Compound  Symmetry  System  Functional  Remark  Quadrupole coupling eQVzz/h of ¹¹⁵In [MHz]  Net spin on the atom (in its Voronoi cell) [electrons]
bixbyite In2O3  Ia-3, no. 206  Ge(In)–Zn(In), charge +1, spin 1/2, on the In site with 6 O at a mean 2.18 Å and the In site with 6 O at a mean 2.19 Å, about C1 symmetry, nucleus: In with 6 O at 2.14 to 2.26 Å, 4.71 Å from the atom with the most spin  PBEsol on HSE06 geometries  a lower, rearranged state exists  96.4  0.001